orthorhombic Ta$_4$Re$_3$Ir (#47) by DFT (r2SCAN) -> crystal density 18.94 g/cm3, average distance from each atom to its closest neighbor 2.738 Å, unit-cell edge length a 3.237 Å, cell length b 4.475 Å, c 8.927 Å, avg. distance from Re to its 8 NNs 2.755 Å
cubic MgTiIrGa (110) surface (#216), 6.6 Å film by DFT (PBEsol) -> surface formation energy 1.76 J/m²
orthorhombic HfRhSi (#62), neutral missing Hf atom, 24-atom cell by DFT (r2SCAN) -> avg. 1NN radial relaxation around the defect (+ outward, − inward) -0.030 Å, largest displacement magnitude among host-lattice atoms 0.180 Å
cubic Ti$_3$AuH$_3$ (#223), Mo-on-Ti substitution, 1 in 12 by MS0 (remark: doubtful: it includes the strain energy of another functional's geometry) -> substitution energy 1.40 eV
tetragonal NaGaGeS$_4$ (#82), Fe-on-Ge substitution, 1 in 4 by hybrid DFT (HSE06) -> substitution energy 1.17 eV
rhombohedral Y$_2$ScAlO$_6$ (#148) by DFT (PBEsol) -> V/N 11.2 Å^3/atom
cubic Y$_4$AsSe$_3$ (#221), P-on-Se substitution, 1 in 12 by hybrid DFT (HSE06) -> N(E) within ~0.4 eV of E$_F$ 0.364 states/eV per atom
RuIn$_3$, film, in (100) orientation,, about 10 Å thick, with Tl for the outermost In by DFT (PBEsol) -> N(E) within ~0.2 eV of E$_F$ 0.740 states/eV per atom, degree of spin polarisation around E$_F$ 5.40 %, highest spin magnetic moment among all atomic sites 0.447 Bohr magnetons
Ga5P2Sb3 (Imm2), (010) surface, 10.3 Å film by PET-OMAD-S (machine-learned potential) -> surface formation energy 0.51 J/m²
orthorhombic ZrSSe (#31), 2D form, 2 layers by r²SCAN+D3(BJ) -> average electron effective mass 0.71 m0
tetragonal AgCu$_2$GaS$_4$ (#121), P-on-S substitution, 1 in 16 by hybrid DFT (HSE06) -> substitution energy 1.16 eV
tetragonal Cu$_2$GaAl$_3$ (#115) by r²SCAN+rVV10+SOC -> N(E) within ~0.4 eV of E$_F$ 0.266 states/eV per atom
rhombohedral In$_6$GaAs$_7$ (#160), Ge-on-As substitution (site 4 of 7), 14.3% Ge by hybrid DFT (HSE06) -> theoretical energy gap between occupied and unoccupied states 0.000 eV
tetragonal LaN$_2$ (#139), neutral La interstitial, 24-atom cell, La-rich by DFT (r2SCAN) -> ΔE$_f$ 4.98 eV
orthorhombic trinickel aluminide (100) surface (#59), 6.1 Å film by MS-PBEl (remark: doubtful: it includes the strain energy of another functional's geometry) -> surface formation energy 2.10 J/m²
monoclinic Pt$_2$AuZn$_6$ (#12) by DFT (r2SCAN) -> V/N 14.4 Å^3/atom
tetragonal RuAl$_2$ (#139), Re-on-Al substitution, 1 in 18 by DFT (r2SCAN) -> substitution energy 2.30 eV
hexagonal Ti$_4$SnN$_2$O (11$\bar{2}$0) surface (#187), 6.1 Å film by DFT (r2SCAN) -> average distance from each atom to its closest neighbor 2.122 Å, film thickness (nucleus to nucleus) 5.423 Å, closest atom–atom distance 1.949 Å
orthorhombic barium hafnium sulfide (#65) by RS-DDH -> theoretical largest energy gap near the Fermi level 1.657 eV, theoretical energy gap between occupied and unoccupied states 1.657 eV
Nb4MoCN4 (P3m1), V substituting for Nb (site 2 of 4), 1 in 16 by DFT (r2SCAN) -> substitution energy 0.35 eV
orthorhombic AgSe$_2$NbO$_7$ (#63), S-on-Se substitution, 1 in 8 by HSE06+D3(BJ) -> substitution energy -1.11 eV
orthorhombic Ba$_3$Ti$_2$SnO$_9$ (#35), neutral missing Ti atom, 30-atom cell by DFT (PBEsol) -> theoretical largest energy gap near the Fermi level 3.022 eV, theoretical energy gap between occupied and unoccupied states 0.000 eV
NbMoS3Se (Cm) by TM -> N(E) within ~0.4 eV of E$_F$ 0.409 states/eV per atom, highest spin magnetic moment among all atomic sites 0.000 Bohr magnetons
Zr3CoNi2Al3, (10-10) film, about 12 Å thick (on the ordered crystal's own axes), with Pd for the outermost Ni by optB88-vdW -> WF 3.45 eV